Computed values

| crystal | case | functional | remark | result |
|---|---|---|---|---|
| alpha-cristobalite SiO2 (101) surface carrying 4.9 × 10¹⁴ single silanols/cm² | band of the symmetric C-H stretch of CH2 bonded to C and O (3 modes per cell) at the reacting site after the step O-H* + Hf(OEt)4 → O-Hf(OEt)3* + EtOH, 1.6 nm² supercell | r2SCAN+rVV10 | not checked against measurements; the product may have lower forms | infrared intensity per cell for polarization perpendicular to the surface 99 km/mol |
| hydroxylated α-Al2O3(0001), with 15.3 bridging OH per nm² | band of the Mo-O stretch of O bonded to two Al and Mo (mixed with the Al-O stretch of OH bonded to two Al; Al-O stretch of O bonded to two Al and Mo; one mode per cell) at the reacting site after the step O-H* + MoOCl4 → O-MoOCl3* + HCl, 1.4 nm² cell | DFT (PBEsol) | not checked against measurements; the product may have lower forms; less sure, as it couples to atoms that were held; rough, from few k-points | IR intensity per cell summed over both in-plane directions 170 km/mol |
| pristine Cu(111) | band of the Mo-Cl stretch of Cl bonded to Mo (one mode per cell) at the reacting site after the step MoO2Cl2 → MoO2Cl* + Cl*, 0.9 nm² supercell | DFT (PBEsol) | not checked against measurements; the product may have lower forms | infrared intensity per cell for polarization perpendicular to the surface 29 km/mol |
| a-InGaZnO4 terminated by OH at an areal density of 6.9 nm⁻² | band of the O-H stretch of hydrogen-bonded OH bonded to In and Zr (one mode per cell) at the reacting site after the step O-ZrCl3* + H2O → O-ZrCl2(OH)* + HCl (earlier: ZrCl4 binds at O-H and loses Cl as HCl), 1.2 nm² supercell | r2SCAN+rVV10 | not checked against measurements; one small patch, and a learned potential made the glass; other bonds also changed, which the equation doesn't show; the product may have lower forms | infrared intensity per cell for polarization perpendicular to the surface 290 km/mol |
| p(2×2) asymmetric-dimer phase of bare Si(100) | band of the Si-N stretch of N bonded to two C, Hf and Si (one mode per cell) at the reacting site after the step HfCp(NMe2)3 → Hf(C5H5)(NMe2)2* + NMe2*, 1.2 nm² supercell | rev-vdW-DF2 | not checked against measurements; the product may have lower forms | infrared intensity per cell for polarization perpendicular to the surface 2.7 km/mol |
| β-Si3N4(0001) covered with NH2 (6.0 nm⁻²) and NH (6.0 nm⁻²) | band of the bend of NH bonded to two Si (the 3rd highest in wavenumber of 3 such; one mode per cell) at the reacting site after the step N-HfCl3* + NH3 → N-HfCl2(NH2)* + HCl (earlier: HfCl4 binds at N-H and loses Cl as HCl), 1.5 nm² supercell | DFT (PBEsol) | not checked against measurements; the product may have lower forms; less sure, as it couples to atoms that were held; rough, from few k-points | IR intensity per cell summed over both in-plane directions 230 km/mol |
| p(2×2) asymmetric-dimer phase of bare Ge(100) | band of the Mo-O stretch of O bonded to Mo (one mode per cell) at the reacting site after the step MoO2Cl2 → MoO2Cl* + Cl*, 1.3 nm² supercell | r2SCAN+rVV10 | not checked against measurements; the product may have lower forms | infrared intensity per cell for polarization perpendicular to the surface 0.6 km/mol |
| pristine Mo(110) | band of the antisymmetric C-H stretch of CH3 bonded to Mo and Si (2 modes per cell) at the reacting site after the step SiMe3(NMe2) → SiMe3* + NMe2*, 1.1 nm² supercell | r2SCAN+rVV10 | not checked against measurements; the product may have lower forms | infrared intensity per cell for polarization perpendicular to the surface 0.0 km/mol |